First-principles data

With DFT-HSE06, we obtain for Zr3GeO8 in I-42m a calculated min. direct gap of 5.93 eV.
Calculations on GaSiSe in R-3m with DFT-HSE06 yield a calculated min. direct gap of 1.56 eV.
With DFT-HSE06, we obtain for ScVCO2 in P3m1 a calculated min. direct gap of 0.37 eV.
With DFT-PBE, we obtain for BaLu2S2I4 in C2/m a calculated min. direct gap of 2.37 eV.
With DFT-HSE06, we obtain for NaTlZn2F6 in Pmc21 a calculated min. direct gap of 5.38 eV.
With DFT-HSE06, we obtain for HgIO3 in C2/m a calculated min. direct gap of 3.62 eV, a calculated density of 6.58 g/cm³ and a decomposition energy ΔEd (compound minus competing phases) of 73 meV atom⁻¹.
Calculations on CuFeO(AsO4) in C2/c with r2SCANh yield a calculated min. direct gap of 2.78 eV and a calculated density of 5.00 g/cm³.
With DFT-HSE06, we obtain for Ag3TaS4 in P-43m a calculated min. direct gap of 3.33 eV.
Calculations on rock-salt quicklime with DFT-r2SCAN yield a calculated min. direct gap of 4.58 eV. Measurements on it find a smallest direct gap of 6.88 eV (NaCl structure, 2 K, at X).
Calculations on cesium calcium chloride in P63/mmc with DFT-HSE06 yield a calculated min. direct gap of 6.70 eV.
Calculations on MnTiSe2 in P-3m1 with DFT-HSE06 yield a calculated min. direct gap of 1.38 eV.
Calculations on NaSnP in P63mc with HSEsol yield a calculated min. direct gap of 1.89 eV, a calculated density of 3.83 g/cm³ and a decomposition energy ΔEd (compound minus competing phases) of -45 meV atom⁻¹.